Simulation summary

Q: What does r2SCAN+rVV10 give for a film of L12 VIr3 (110) on hexagonal AuSn (0001)?
A: The work of separation is 3.44 J/m², the shortest distance across is 2.60 Å and the contact potential is 0.377 eV.

Task: estimate the r2SCAN+rVV10 result for a film of orthorhombic Ag5SbS4 (010) on tetragonal BaTiO3 (210).
Answer: work of separation 0.964 J/m², shortest distance across 2.11 Å and interface dipole 2.98 eV

Q: What does r2SCAN+rVV10 give for a film of orthorhombic InSbS3 (001) on TiO2 (100) (P4_2/mnm)?
A: The work of separation is 0.199 J/m², the shortest distance across is 2.94 Å and the interface dipole is -0.315 eV.

Q: What does r2SCAN+rVV10 give for HfNCl/PtTeS bilayer?
A: The binding energy is 13.3 meV/Å², the spacing is 3.34 Å and the interface dipole is -0.125 eV.